Computed values

| compound | space group | case | method | E(ε) − E(0) [meV per atom] | stress along the uniaxial loading direction (positive for tension) [GPa] |
|---|---|---|---|---|---|
| Cs2PtC2 | P-3m1 | +1.5% uniaxial strain along [0001] | PBEsol | 5.368 | 4.009 |